{"formula": "Ni9IrGe2", "sg": "P4/mmm", "xc": "r2SCAN", "density of states at the Fermi level [per eV per atom]": 0.86}
{"formula": "Y5Ru2Sn", "sg": "I4/mcm", "xc": "r2SCAN", "theoretical bandgap energy [eV]": 0.00}
{"formula": "LaRuRhSi2", "sg": "I-4m2", "xc": "r2SCAN", "volume-normalised absorption cross-section of a small spherical particle in water over 400–700 nm [μm²/μm³]": 17, "volume-normalised absorption cross-section of a small spherical particle in water over 700–1350 nm [μm²/μm³]": 7.3}
{"formula": "Ca3Ir", "sg": "Pnma", "xc": "r2SCAN", "CIELAB lightness L*": 75, "a*": 4, "b* value": 1, "CIELAB chroma": 4}
{"formula": "Hf4ZnAlC2", "sg": "P-6m2", "xc": "r2SCAN", "formation energy per atom [eV per atom]": -0.69}
{"formula": "Cu3GaF8", "sg": "P21", "xc": "r²SCAN+U", "Cu 3d PDOS per atom integrated over occupied states": 9.4, "centroid of the occupied Cu 3d PDOS (E_VBM = 0) [eV]": -3.56, "Ga 4s PDOS per atom integrated over occupied states": 0.4, "centroid of the occupied Ga 4s PDOS (E_VBM = 0) [eV]": -8.92, "Ga 4p PDOS per atom integrated over occupied states": 0.5, "centroid of the occupied Ga 4p PDOS (E_VBM = 0) [eV]": -7.02}
{"formula": "C10H7ClN4O7", "sg": "P-1", "xc": "r²SCAN+rVV10", "N 2p PDOS per atom integrated over occupied states": 2.7, "centroid of the occupied N 2p PDOS (E_VBM = 0) [eV]": -5.65, "Cl 3p PDOS per atom integrated over occupied states": 5.0, "centroid of the occupied Cl 3p PDOS (E_VBM = 0) [eV]": -2.96}
{"formula": "Cr5P4", "sg": "I4/m", "xc": "r2SCAN", "theoretical bandgap energy [eV]": 0.00}
{"formula": "WFe5", "sg": "F-43m", "xc": "r2SCAN", "saturation magnetisation μ_0M_s [T]": 1.80, "spin polarization at the Fermi level [%]": -39}
{"formula": "PuCuPF", "sg": "P4/nmm", "xc": "r2SCAN", "magnetic moment [μB/atom]": 1.25}
{"formula": "Zr2FeNiSb2", "sg": "R3m", "xc": "r²SCAN shifted to the HSE06 gap", "theoretical E_onset − E_g [eV]": 0.32, "direct absorption onset at α = 10 μm⁻¹ [eV]": 2.03, "absorption coefficient at 589 nm from direct transitions [per μm]": 23, "maximum theoretical PV efficiency for a 0.5-micrometer-thick absorber (direct absorption only) [%]": 22.9}
{"formula": "Ca2Ni2Si", "sg": "C2/c", "xc": "r2SCAN", "CIELAB lightness L*": 79, "a*": 1, "b* value": 6, "CIELAB chroma": 6}
{"formula": "LaIr3Sn2", "sg": "P6/mmm", "xc": "r2SCAN", "EFG V_zz (La) [×10²¹ V/m²]": 4.39, "La quadrupolar asymmetry parameter η_Q": 0.00, "La quadrupolar coupling magnitude [MHz]": 21.9, "max. NQR freq. (La) [MHz]": 4.68, "EFG V_zz (Sn) [×10²¹ V/m²]": -14.6, "Sn quadrupolar asymmetry parameter η_Q": 0.00}
{"formula": "TiVO4", "sg": "C2", "xc": "HSE06", "max. abs. magnetic moment per V atom (within atomic spheres) [μB]": 0.79}
{"formula": "Yb3AuO6", "sg": "P-1", "xc": "r2SCAN", "energy above the convex hull [meV/atom]": 0.0, "E_coh [eV per atom]": 5.34, "mass density [g/cm3]": 10.39, "formation energy per atom including spin-orbit coupling [eV per atom]": -2.729}
{"formula": "MgMnP2O7", "sg": "P21/c", "xc": "r²SCAN+U", "B/G": 2.08, "v_l [km s⁻¹]": 7.59, "transverse sound velocity [km s⁻¹]": 4.11, "mean sound velocity v_m [km s⁻¹]": 4.59, "Debye characteristic temperature [K]": 607, "minimum phonon thermal conductivity [W/(m·K)]": 1.7}